{"formula": "CsBaCoFeO4", "sg": "C2/m", "xc": "r2SCAN", "energy of formation [eV per atom]": -1.83}
{"formula": "lutetium chloride", "sg": "P6_3/mmc", "xc": "r2SCAN", "energy of formation [eV per atom]": -2.49, "measured": "LuCl3 (C2/m): formation enthalpy -954 kJ/mol (298 K)"}
{"formula": "Cs2I9Tl7", "sg": "C2/m", "xc": "PBE", "energy of formation [eV per atom]": -0.83}
{"formula": "Ag2BiSe4Y", "sg": "P3m1", "xc": "r²SCAN+rVV10", "energy of formation [eV per atom]": -0.84}
{"formula": "RbSe2Tl", "sg": "I4/mcm", "xc": "r2SCAN", "energy of formation [eV per atom]": -0.81}
{"formula": "Ba2PbWO6", "sg": "R-3", "xc": "HSE06", "energy of formation [eV per atom]": -2.33}
{"formula": "CuMg", "sg": "Pm-3m", "xc": "r2SCAN", "energy of formation [eV per atom]": -0.06}
{"formula": "elpasolite cesium sodium bismuth chloride", "xc": "r²SCAN+rVV10", "energy of formation [eV per atom]": -1.94}